{"formula": "outward hopping of atomic H at the Mo(100) facet", "case": "the most weakly bound atom of an adsorbed layer of 15.1 H atoms/nm² (12 per cell), with the others left on the surface, from its most stable site up to 2.15 Å deep to that on the surface", "xc": "rev-vdW-DF2", "remark": "not checked against measurements", "overall energy barrier without zero-point correction [eV]": 0.16, "zero-point energy correction to the barrier [eV]": -0.04, "attempt frequency ν0 (T = 300 °C) [s⁻¹]": 1.1e+13}
{"formula": "ScF₃(100) slab at its fivefold-coordinated site", "case": "ligand transfer F* + Hacac → acac* + HF, which hands acac to a top Sc atom (originally bonded to 5 F), 1.62 nm² cell", "xc": "rev-vdW-DF2//r2SCAN+rVV10", "remark": "r2SCAN+rVV10 missed its lab check on barriers; a higher saddle may lie on the way; a lower path may exist; a more strongly bound state lies off this path", "effective barrier including desorption, defined as the largest rise from any state to a later state [eV]": 1.00}
{"formula": "outward diffusion of H at the W(100) surface", "case": "1.2 H atoms/nm², from its most stable site up to 2.15 Å deep to that on the surface", "xc": "RPBE on rescaled rev-vdW-DF2 geometries", "remark": "the same calculation in rev-vdW-DF2 missed its lab check", "overall energy barrier without zero-point correction [eV]": 0.00}
{"formula": "Co(0001) with 1.2×10¹⁴ F/cm² on its terrace", "case": "etch step *CoF + *F → CoF2(g) (the Co is an adatom, and takes F from the terrace), 0.84 nm² cell", "xc": "RPBE//r2SCAN+rVV10", "remark": "not checked against measurements; its electronic state is in doubt; the open-shell product is less sure", "effective barrier including desorption, defined as the largest rise from any state to a later state [eV]": 1.78}
{"formula": "a-Ta₂O₅ surface with OH coverage of 4.7 nm⁻²", "case": "etch step *Ta + *OH + HF(g) → *Ta-F + H2O(g) (HF turning OH into H2O), at a site with one Ta that starts bonded to O at 1.90, O at 1.90, O at 1.90, O at 2.04, O at 2.09 and O at 2.10 Å, 1.27 nm² cell", "xc": "rev-vdW-DF2//r2SCAN+rVV10", "remark": "not checked against measurements; a better way to the gas may need less; a higher saddle may lie on the way; one patch of a glass that a learned potential made; other bonds change too; the saddle covers only a later part of the step; the surface is metastable, as it has a lower form", "overall reaction barrier, taken as the greatest climb from any state to a later one on the energy profile including desorption [eV]": 1.39}
{"formula": "outward migration of C at the FM Ni(111) surface", "case": "2.1 C atoms/nm², from its most stable site up to 2.15 Å deep to that on the surface", "xc": "RPBE on rescaled rev-vdW-DF2 geometries", "remark": "the same calculation in rev-vdW-DF2 missed its lab check", "overall energy barrier without zero-point correction [eV]": 1.14}
{"formula": "Ta(110) with 7.3 F per nm² on its terrace", "case": "etch step *TaOF + *F → TaOF2(g) (the Ta is an adatom, and takes F from the terrace), 1.23 nm² cell", "xc": "r2SCAN+rVV10", "remark": "not checked against measurements; a higher saddle may lie on the way; the open-shell product is less sure", "effective barrier including desorption, defined as the largest rise from any state to a later state [eV]": 4.87}
{"formula": "ZrF₄(100) in the β phase", "case": "ligand transfer F* + HCOOH → HCOO* + HF, which hands HCOO to a top Zr atom (originally bonded to 6 F), 1.54 nm² cell", "xc": "rev-vdW-DF2//r2SCAN+rVV10", "remark": "r2SCAN+rVV10 missed its lab check on barriers; the product has a lower form; the saddle may be that of another motion", "effective barrier including desorption, defined as the largest rise from any state to a later state [eV]": 1.87}